formula & symmetry & theory & bulk modulus [GPa] \\
\hline
GdVAs$_{30}$Te$_{16}$Se$_{32}$ & Cm, no. 8 & r²SCAN+rVV10 & 27 \\
Rb$_{2}$LiAlAs$_{2}$ & Ibam, no. 72 & r²SCAN+rVV10 & 27 \\
NiGa$_{2}$Se$_{4}$ & P$\bar{3}$m1, no. 164 & r²SCAN+rVV10 & 40 \\
ordered TiVGa$_{0.5}$Al$_{0.5}$C & P$\bar{6}$m2, no. 187 & r2SCAN meta-GGA & 170 \\